DFT results

With DFT (PBE), we obtain for a (0001)-oriented surface of alpha-quartz GeO2 (7.5 Å film) an ionization energy of 8.1 eV.

Calculations on a (11-20)-oriented surface of BaBrPYb in #160 (6.7 Å film) with HSEsol (remark: 4f levels left out) yield an ionization energy of 3.5 eV.